First-principles data

optB86b-vdW gives aurostibite (AuSb2) a net magnetic moment of 0.00 μB/atom.
r²SCANh gives NaCuSe2 (P2_1/c) a net magnetic moment of 0.00 μB/atom.